Simulation summary

Calculations on an oxygen-site vacancy in trigonal potassium tellurite (K2TeO3) (P-3, trigonal) with hybrid DFT (HSE06) yield an E(+2/+1) - E_VBM of 1.89 eV, an E_CBM - E(+2/+1) of 2.87 eV, an E(+1/0) - E_VBM of 1.94 eV, an E_CBM - E(+1/0) of 2.82 eV, an E(0/−1) - E_VBM of 4.60 eV and an E_CBM - E(0/−1) of 0.15 eV.

Calculations on cerium replacing lutetium in orthorhombic Lu2BaO4 (Pnma, orthorhombic) (Wyck. 4c, x/a = 0.07, y/b = 0.25, z/c = 0.39) with r²SCAN with HSE06 band edges (remark: further charges may be stable) yield an E(+1/0) - E_VBM of 3.15 eV and an E_CBM - E(+1/0) of 1.54 eV.

With hybrid DFT (HSE06), we obtain for Zn on W's site in Sr2ZnWO6 (P21/c) (remark: The perfect crystal gains by a distortion that a defect or a carrier set off in another calculation, so it is probably unstable at 0 K, and these numbers are for the undistorted form) an E(+1/−1) - E_VBM of 1.18 eV, an E_CBM - E(+1/−1) of 3.41 eV, an E(−1/−2) - E_VBM of 1.30 eV, an E_CBM - E(−1/−2) of 3.29 eV, an E(−2/−3) - E_VBM of 1.86 eV and an E_CBM - E(−2/−3) of 2.72 eV.

With r²SCAN with HSE06 band edges, we obtain for magnesium replacing aluminum in orthorhombic Al5As3S3 (Pmm2, orthorhombic) (on the 2g position, fractional coordinates 0, 0.35, 0.03) (remark: further charges may be stable) an E(0/−1) - E_VBM of 0.71 eV and an E_CBM - E(0/−1) of 1.59 eV.